We ran G0W0+BSE on ditantalum pentoxide in C2/m (+0.8% uniaxial strain along [001]) and found that its electron–hole binding energy of the lowest direct excitonic state is 0.761 eV, its energy of the first bright exciton is 4.974 eV and its refractive index at 589 nm including excitonic effects is 1.948. In experiments on unstrained Ta2O5 (phase not stated), the refractive index is 2.27 (at 488 nm). When LaFCl2 in P63/mmc (-1.6% biaxial strain in the (0001) plane) is calculated with HSE06+BSE (remark: doubtful), the electron–hole binding energy of the lowest direct excitonic state is 1.368 eV, the energy of the first bright exciton is 4.833 eV and the refractive index at 589 nm including excitonic effects is 1.872. When zirconium(IV) molybdate in C2/m (-1.6% uniaxial strain along [001]) is calculated with HSE06+BSE, the electron–hole binding energy of the lowest direct excitonic state is 0.881 eV, the energy of the first bright exciton is 3.656 eV and the refractive index at 589 nm including excitonic effects is 2.267. We ran HSE06+BSE on GeP₂O₆F₂ in P3̄ and found that its electron–hole binding energy of the lowest direct excitonic state is 1.609 eV, its energy of the first bright exciton is 6.186 eV and its refractive index at 589 nm including excitonic effects is 1.654. We ran HSE06+BSE on caesium hexafluorotantalate in R3̄m (on the lattice of RbTaF6) and found that its electron–hole binding energy of the lowest direct excitonic state is 4.063 eV, its energy of the first bright exciton is 4.965 eV, its reflectivity R(λ = 589 nm) is 4.733 % and its refractive index at 589 nm is 1.556. When BaSrLaBiO₆ in Cm is calculated with G0W0+BSE (remark: doubtful), the electron–hole binding energy of the lowest direct excitonic state is 0.744 eV. When LiTlTiF₆ in P312 (-1.5% biaxial strain in the (0001) plane) is calculated with HSE06+BSE, the electron–hole binding energy of the lowest direct excitonic state is 2.188 eV, the energy of the first bright exciton is 3.688 eV and the refractive index at 589 nm including excitonic effects is 1.784. When B₂S₂O₉ in C2 (at 6 GPa) is calculated with HSE06+BSE, the electron–hole binding energy of the lowest direct excitonic state is 2.220 eV, the energy of the first bright exciton is 7.797 eV and the refractive index at 589 nm including excitonic effects is 1.706.